First-principles data

1. LaF3(0001), reaction La* + F* + Si(CH3)3(OCH3)(g) → La(OCH3)* + SiF(CH3)3(g) at a top La atom (originally bonded to 9 F), 1.33 nm² cell: HSE06-D3(BJ)//r2SCAN+rVV10 (remark: not checked against measurements) ΔE of ligand uptake -0.02 eV
2. fluorinated wurtzite ZnO(10$\bar{1}$0) with 11.9 F/nm², reaction Zn* + en(g) → Zn(en)* (en = ethylenediamine) at a top Zn atom (originally bonded to 4 F and 1 O), 1.34 nm² cell: r2SCAN+rVV10 (remark: not checked against measurements; the surface is metastable, as it has a lower form) ΔE of ligand uptake -2.26 eV
3. fluorinated m-ZrO$_{2}$($\bar{1}$11), F areal density 18.0 × 10¹⁴ cm⁻², reaction Zr(py)* + pyridine(g) → Zr(py)2* (py = pyridine) at a top Zr atom (originally bonded to already come out onto the surface, 6.4 Å from its site, and has 6 F), in a rebuilt form of the surface, 1.33 nm² cell: rev-vdW-DF2//r2SCAN+rVV10 (remark: not checked against measurements; crowded by its periodic images; includes a rearrangement of the surface; the surface has many rebuilt forms, and lower ones may exist; the surface is metastable, as it has a lower form) ΔE of ligand uptake -1.59 eV
4. amorphous-phase GaF$_{3}$, reaction Ga(CH3)2* + F* + CH4(g) → Ga(CH3)3* + HF(g) at a top Ga atom (originally bonded to 5 F), 1.39 nm² cell: RPBE//r2SCAN+rVV10 (remark: not checked against measurements; a state may be metastable; one site of one small amorphous model) ΔE of ligand uptake 0.88 eV
5. amorphous HfF4, reaction HfBr* + F* + SiBr4(g) → HfBr2* + SiFBr3(g) at a top Hf atom (originally bonded to 6 F), 1.39 nm² cell: RPBE//r2SCAN+rVV10 (remark: not checked against measurements; one site of one small amorphous model) ΔE of ligand uptake 0.05 eV
6. bare a-Al$_{2}$O$_{3}$, reaction Al(Me2amd)2* + H(Me2amd)(g) → Al(Me2amd)3* + H* (on O) (Me2amd = N,N'-dimethylacetamidinate) at a top Al atom (originally bonded to 3 O), 1.11 nm² cell: rev-vdW-DF2//r2SCAN+rVV10 (remark: not checked against measurements; a state may be metastable; crowded by its periodic images; one patch of a glass that a learned potential made) ΔE of ligand uptake -0.52 eV
7. alpha-AlF$_{3}$(11$\bar{2}$0), reaction Al(hfac)2* + F* + Hhfac(g) → Al(hfac)3* + HF(g) at a top Al atom (originally bonded to 5 F), 1.39 nm² cell: RPBE//r2SCAN+rVV10 (remark: not checked against measurements; a state may be metastable) ΔE of ligand uptake 3.22 eV
8. β-ZrF$_{4}$(100) bearing one additional ZrF$_{4}$ unit, reaction Zr(NH3)* + NH3(g) → Zr(NH3)2* at the added Zr atom (originally bonded to 6 F), 1.54 nm² cell: HSE06-D3(BJ)//r2SCAN+rVV10 (remark: not checked against measurements) ΔE of ligand uptake -1.42 eV
9. fluorinated m-HfO$_{2}$($\bar{1}$11), F areal density 18.3 × 10¹⁴ cm⁻², reaction Hf(CH3CN)* + CH3CN(g) → Hf(CH3CN)2* at a top Hf atom (originally bonded to already come out onto the surface, 6.3 Å from its site, and has 6 F), in a rebuilt form of the surface, 1.31 nm² cell: r2SCAN+rVV10 (remark: not checked against measurements; the surface has many rebuilt forms, and lower ones may exist; the surface is metastable, as it has a lower form) ΔE of ligand uptake -1.62 eV
10. 5-fold site on the ScF$_{3}$(100) surface, reaction ScI2* + F* + SiI4(g) → ScI3* + SiFI3(g) at a top Sc atom (originally bonded to 5 F), 1.62 nm² cell: r2SCAN+rVV10 (remark: not checked against measurements; a state may be metastable) ΔE of ligand uptake 0.74 eV
11. β-ZrF4(100), reaction Zr* + F* + H2(g) → ZrH* + HF(g) at a top Zr atom (originally bonded to 6 F), 1.54 nm² cell: RPBE//r2SCAN+rVV10 (remark: not checked against measurements) ΔE of ligand uptake 1.97 eV
12. (110) face of rutile TiO$_{2}$ without adsorbates, reaction Ti(hfac)* + Hhfac(g) → Ti(hfac)2* + H* (on O) at a top Ti atom (originally bonded to 5 O), 1.15 nm² cell: rev-vdW-DF2//r2SCAN+rVV10 (remark: not checked against measurements; a state may be metastable; sensitive to the slab's thickness) ΔE of ligand uptake -0.50 eV
13. AlN(0001), with three F for every four top Al atoms, reaction AlCl2* + F* + HCl(g) → AlCl3* + HF(g) at a top Al atom (originally bonded to 3 N and 3 F), 1.33 nm² cell: r2SCAN+rVV10 (remark: not checked against measurements; the polar slab has an unscreened field) ΔE of ligand uptake 0.05 eV
14. clean bixbyite In$_{2}$O$_{3}$(111), reaction InCl3(CH3CN)* + CH3CN(g) → InCl3(CH3CN)2* at a top In atom (originally bonded to 5 O), 1.78 nm² cell: RPBE//r2SCAN+rVV10 (remark: not checked against measurements; a state may be metastable) ΔE of ligand uptake -0.15 eV
15. (010) surface of fluorinated β-Ga$_{2}$O$_{3}$, 11.6 F atoms/nm², reaction Ga(C2H5)* + F* + Zn(C2H5)2(g) → Ga(C2H5)2* + ZnF(C2H5)(g) at a top Ga atom (originally bonded to 3 F and 2 O), 1.37 nm² cell: ωB97M-V//r2SCAN+rVV10 (remark: not checked against measurements; a state may be metastable; the surface is metastable, as it has a lower form) ΔE of ligand uptake 0.85 eV
16. amorphous-phase AlOF, reaction Al(CH3)2* + F* + Al(CH3)3(g) → Al(CH3)3* + AlF(CH3)2(g) at a top Al atom (originally bonded to 4 F and 2 O), in a rebuilt form of the surface, 1.39 nm² cell: RPBE//r2SCAN+rVV10 (remark: not checked against measurements; a state may be metastable; one site of one small amorphous model) ΔE of ligand uptake 0.40 eV
17. (110) MgF$_{2}$, reaction Mg* + F* + Ga(NMe2)3(g) → Mg(NMe2)* + GaF(NMe2)2(g) at a top Mg atom (originally bonded to 5 F), 1.58 nm² cell: ωB97M-V//r2SCAN+rVV10 (remark: not checked against measurements) ΔE of ligand uptake 1.72 eV
18. (110) CuI, reaction Cu* + I* + HNMe2(g) → Cu(NMe2)* + HI(g) at a top Cu atom (originally bonded to 3 I), 1.52 nm² cell: RPBE//r2SCAN+rVV10 (remark: not checked against measurements; includes a rearrangement of the surface) ΔE of ligand uptake 1.77 eV